Crystal	Symmetry	Functional	Remark	Maximum zone-center phonon frequency (no LO-TO splitting) [cm-1]
PtNiGeSi	Pmn21	DFT (PBEsol)	without LO-TO splitting	446
monoclinic CoCu	C2/m, monoclinic	PET-OMat-S (machine-learned potential)	without LO-TO splitting	275
TlInBi2	Pmma	SevenNet-0 (machine-learned potential)	without LO-TO splitting	72
rhombohedral SrAgCuSi	R3m, rhombohedral	PET-MAD-S 1.6 (machine-learned potential)	without LO-TO splitting	267
rhombohedral Hf₂CO	R-3m, rhombohedral	MACE-MPA-0 (machine-learned potential)	without LO-TO splitting	454
tetragonal Ca₄AsSbO	I4mm, tetragonal	SevenNet-0+D3(BJ) (machine-learned potential)	without LO-TO splitting	318
In2SeS	R3m	PET-OMat-S+D3(BJ) (machine-learned potential)	without LO-TO splitting	260
monoclinic Bi₃SbS₂Te₄	Cm, monoclinic	PET-OMat-S (machine-learned potential)	doubtful: it relaxed to a cell whose proportions differ from the given one's by over 8%; without LO-TO splitting	241
trigonal Pt₂NiCuAl₅	P3m1, trigonal	DFT (PBEsol)	without LO-TO splitting	323
hexagonal FePd	P6₃/mmc, hexagonal	DFT (PBEsol)	without LO-TO splitting	248
trigonal SnSi₂Ge₃	P3m1, trigonal	PET-OMAD-S (machine-learned potential)	without LO-TO splitting	380
CoNiCu2	Pmmm	DFT (PBEsol)	without LO-TO splitting	287
tetragonal ordered InP₀.₅As₀.₅	I-42d, tetragonal	MACE-MPA-0 (machine-learned potential)	without LO-TO splitting	308
monoclinic ordered Hf₀.₈Zr₀.₂Se₂	C2/m, monoclinic	MACE-MPA-0+D3(BJ) (machine-learned potential)	without LO-TO splitting	216
tetragonal ordered FeS₀.₅Se₀.₅	P4mm, tetragonal	PBE+D3(BJ)	doubtful; without LO-TO splitting	416
rhombohedral BeGeAs₂	R3m, rhombohedral	PET-MAD-S 1.6 (machine-learned potential)	without LO-TO splitting	525
In3GaAs2Sb2	Cm	DFT (PBEsol)	without LO-TO splitting	243
TiMo2RuN2	Imm2	PET-MAD-S 1.6 (machine-learned potential)	without LO-TO splitting	513
monoclinic Fe₅Co₂Ni₃	P2/m, monoclinic	EAM (force field)	without LO-TO splitting	297
monoclinic ordered NiGe₀.₅Si₀.₅	P2₁/m, monoclinic	SevenNet-0 (machine-learned potential)	without LO-TO splitting	338
monoclinic Hf₂ZrS₆	C2/m, monoclinic	MACE-MPA-0+D3(BJ) (machine-learned potential)	without LO-TO splitting	333
trigonal CsRbTiF₆	P3m1, trigonal	DFT (PBEsol)	without LO-TO splitting	580
monoclinic ordered Ta₀.₅Nb₀.₅P₂	Cm, monoclinic	PET-MAD-S 1.6 (machine-learned potential)	without LO-TO splitting	399
rhombohedral ordered In₀.₄Ga₀.₄Al₀.₂P	R3m, rhombohedral	SevenNet-l3i5 (machine-learned potential)	without LO-TO splitting	397
orthorhombic Si₅CGe₄	Imm2, orthorhombic	MACE-MPA-0 (machine-learned potential)	without LO-TO splitting	518
monoclinic YSc₃In₂N₆	C2/m, monoclinic	PET-OMat-S (machine-learned potential)	without LO-TO splitting	583
monoclinic MoAg	P2₁/m, monoclinic	MACE-MPA-0 (machine-learned potential)	without LO-TO splitting	166
rhombohedral BiSbSe₃	R3m, rhombohedral	PBEsol+D3	without LO-TO splitting	200
trigonal Hf₃SeS₅	P31m, trigonal	PET-OMAD-S+D3(BJ) (machine-learned potential)	without LO-TO splitting	327
cubic CuGaAl	F-43m, cubic	DFT (PBEsol)	without LO-TO splitting	265
orthorhombic AgCu₃O₂	Cmce, orthorhombic	MACE-MPA-0+D3(BJ) (machine-learned potential)	without LO-TO splitting	618
trigonal ordered In₀.₅Al₀.₅P₀.₅Sb₀.₅	P3m1, trigonal	PET-OMat-S (machine-learned potential)	without LO-TO splitting	395